{"formula": "free-standing (111) slab of polar orthorhombic (Pca21) Hf0.5Zr0.5O2 with 5 cation layers", "case": "polar c axis, alternating Hf/Zr planes, F⁻ and H⁺ added to the positive and negative faces respectively, 1 of each per 45 Å² surface cell", "xc": "LDA on r2SCAN+rVV10 geometries", "remark": "not checked against measurements", "γ_surf (mean of both faces, relative to the crystal and free HF at 0 K) [J m-2]": 1.07, "formation energy relative to monoclinic P21/c bulk and gas-phase HF at 0 K [meV per cation]": 345.7, "E(parent bulk) − E(monoclinic P21/c bulk) [meV per cation]": 43.3, "E_ads per charge pair put on the faces of the bare film by taking up HF (negative if favourable) [eV]": -2.963}
{"formula": "freestanding HfO2 membrane with (101) faces and 3 cation layers, derived from the tetragonal P42/nmc polymorph", "case": "indices w.r.t. 3.6×3.6×5.2 Å cell, O swapped for 2 F on both sides, 4× per side per 45 Å²", "xc": "one-shot HSE06 on r2SCAN+rVV10 orbitals and geometries", "remark": "not checked against measurements; it may have no barrier to the lower form; only metastable", "γ_surf (mean of both faces, relative to the crystal and free HF and H2O at 0 K) [J m-2]": -0.55, "total energy referenced to the monoclinic (P21/c) bulk crystal and isolated HF and H2O at T = 0 K [meV per cation]": -101.3, "formation energy of the F-substituted slab from the clean slab and HF with loss of H2O, per O replaced by 2 F (negative if favourable) [eV]": -1.217, "change in ionization potential relative to the bare film (from the bulk VBM, averaged over both surfaces) [eV]": 2.86}
{"formula": "a free-standing (111) film of 5 cation layers cut from monoclinic (P21/c) ZrO2", "case": "bare", "xc": "r2SCAN on r2SCAN+rVV10 geometries", "remark": "not checked against measurements", "γ_surf (mean of both faces) [J m-2]": 1.34, "E_rel (reference: bulk monoclinic P21/c) [meV per cation]": 413.4, "abs(E_vac(top face) − E_vac(bottom face)) [eV]": 0.00}
{"formula": "Mo (molybdenum)", "sg": "Im-3m", "case": "(411) face, non-reconstructed, misoriented from the (211) plane", "observed": "Mo (bcc, Im-3m): mean surface energy 2.2 J/m²", "xc": "LDA on rescaled PBEsol geometries", "remark": "not checked against measurements", "γ_surf [J m-2]": 3.58}